1. Y2Pt2In3 (space group C2/m): HSE (remark: doubtful: it includes the strain energy of another functional's geometry) enthalpy of formation -1.0 eV per atom
2. Au3In2Sn (space group P21/m): MS-B86bl near-Fermi-level density of states (DOS, window half-width ≈ 0.4 eV) 0.315 states/eV per atom